{"compound": "IrAgNi2Al4", "space_group": "I4mm", "method": "DFT-PBEsol", "formation energy [eV per atom]": -0.53}
{"compound": "Pd4Pt4Si3Ge", "space_group": "I4mm", "method": "DFT (r2SCAN)", "formation energy [eV per atom]": -0.61}